HSE gives Mg-site Nb (Nb_Mg) in magnesium oxide (MgO) (Fm-3m) (defect charge 0, electron spin 3/2, local symmetry close to Oh) a sum of Mg atomic spin populations of 0.15 electrons, a sum of Nb atomic spin populations of 2.20 electrons and a sum of O atomic spin populations of 0.65 electrons.